Computed values

- MgZrZnSn in P-1: hybrid DFT (HSE06) calculated band gap E$_g$ 0.0 eV
- RbLiSnF6 in P312, (11-20) surface, 10.8 Å film: SOGGA ionization potential (IP) 6.6 eV
- AgCr$_4$Te$_8$Zn in F$\bar{4}$3m: DFT (PBEsol) net spin moment 0.8 μB/atom
- Al$_4$Co$_3$Mn(110) in P4/mmm, 4.0 Å slab: HSEsol (remark: doubtful: it includes the strain energy of another functional's geometry) surface energy per unit area 1.9 J m-2